Computed values

At the r2SCAN meta-GGA level, the Zn-O pair (Zn on Cu's site and interstitial O) in Cu [Fm-3m] (108-site supercell, 1.98 Å apart, sharing no host neighbours, O beside 5 Cu) shows a d_min(O-Cu) of 1.98 Å.